Computed values

Hf4TiC2N3 in Immm, S substituting for C, 1 in 6 / r2SCAN+SOC (remark: doubtful: it includes the strain energy of another functional's geometry) / substitution energy 1.02 eV
YZn₄Ga₂ in Cmmm / PET-MAD-S 1.6 (machine-learned potential) / bulk modulus 80 GPa
ZrSn2Se6, Sb substituting for Se in a sheet, 1 in 24 / DFT-PBEsol / substitution energy 0.71 eV
ordered Ba₀.₇₅Ca₀.₂₅Mg in P4/mmm / DFT (r2SCAN) / lattice constant a 4.271 Å / lattice constant c 17.15 Å
Sc2RuAgC in P4/mmm, Au substituting for Ru, 1 in 6 / DFT-PBEsol / substitution energy 0.41 eV
VGeO₄ in I4₁md / mBEEF (remark: doubtful: it includes the strain energy of another functional's geometry) / formation energy -2.23 eV per atom
Ga4Al3AsSb6 in Cm, Si substituting for Ga (site 3 of 4), 1 in 12 / PET-OMAD-S (machine-learned potential) / substitution energy 0.71 eV
IrSiTe in P21/c, (100) surface, 17.3 Å film / hybrid DFT (HSE06) / ionization energy 5.48 eV
ScZrRuIn(1 1 0) surface in P4mm, 4.5 Å slab / DFT (r2SCAN) (remark: doubtful) / work function 3.93 eV
TaNb₂Ge₂(1 0 0) surface in P4/mbm, 10.2 Å slab / hybrid DFT (HSE06) (remark: doubtful: it includes the strain energy of another functional's geometry) / surface energy 2.28 J/m²
IrCu₃(112̄0) surface in R3̄m, 7.8 Å slab / DFT (r2SCAN) (remark: doubtful) / density of states within about 0.2 eV of the Fermi level 0.576 states/eV per atom
W2ReMoSn2 in Cmcm / r2SCAN+rVV10 / volume 18.2 Å³ per atom